Simulation summary

When tetragonal Cs3KLi2La2Cl12 [#115] is calculated with PET-OMat-S (machine-learned potential), the highest zone-centre vibration of the computed cell is 267.4 cm⁻¹ and the energy of mixing from Cs2LiLaCl6 and K2LiLaCl6 in the Fm-3m structure is 0.480 meV/atom.
We ran DFT (PBEsol) on In2H2ClF3 [Fmmm] and found that its highest zone-centre vibration of the computed cell is 1691 cm⁻¹.